Calculations on an ordered monolayer of the alcohol C4H10O (R-OH → RO* + H*, R = butyl, H* on a surface anion) on bare rutile TiO₂(110) (2-molecule cell, 5.23 molecules/nm²) with rev-vdW-DF2 (remark: this kind of calculation missed its lab check; sensitive to the slab's thickness; such changes were mostly too negative; not every molecule is bonded to the surface; protons moved, so the layer isn't quite the equation's product) yield a surface-dipole contribution to the work function change on coating (vacuum-level step, no band bending) of -1.82 eV.